Within r2SCAN with broken-symmetry determinants, the neutral OV center in 3C-SiC with a back C atom under (−1, −1, 0)% strain is found to have a singlet-minus-triplet energy difference of 0.12 eV.